Q: What does r2SCAN give for the (110) surface plane of HgCdNb2O7 (mercury cadmium niobium oxide) (Ima2, #46) (remark: may be polar)?
A: The surface energy γ is 1.04 J/m^2.